| crystal | case | theory | remark | initial-state ΔBE(O 1s) vs. the O mean in the defect-free film [eV] | ΔEB(O 1s, initial state) with respect to the same site in the defect-free cell [eV] |
|---|---|---|---|---|---|
| low-density non-crystalline InGaZnO4 (mass density 5.53 g/cm³) | O atom (bonded to 2 In and 2 Zn; 2.44 Å from the defect) at an O vacancy (charge +2; the missing O was bonded to 2 In, 1 Ga and 1 Zn; nearest metals Zn at 2.2 Å, In at 2.5 Å, In at 2.6 Å, Ga at 3.0 Å and Ga at 3.3 Å) | DFT (r2SCAN) | not checked against measurements; a learned potential made the glass; includes a lasting rearrangement of the glass; without the cell's charged background, about 0.2 eV higher per unit of positive charge; with the core hole its sign may differ | 0.56 | 0.54 |